| compound | space group | theory | remark | energy of mixing from IrN2 and IrP2 in the P21/c structure [meV/atom] |
|---|---|---|---|---|
| triclinic Ir4 N5 P3 | P1 | TPSS | doubtful: it includes the strain energy of another functional's geometry | 39.06 |